Q: What does r2SCAN+rVV10 give for a full inhibitor layer of N,N-dimethylaniline (bound by PhNMe2 → PhNMe2*) on a-Al₂O₃ (7.2 OH/nm²) (1.11 nm² cell, 0.9 molecules per nm²) (remark: another form might fill its gaps; one patch of a glass that a learned potential made; the slab has a lower form; this layer may not form)?
A: The mean N-Al bond length to the surface is 2.21 angstrom, the average Bader partial charge of the largest surface-bound fragment of a molecule is 0.03 e and the change in cell dipole moment relative to the uninhibited surface, positive with the positive end outward is 0.40 e Å.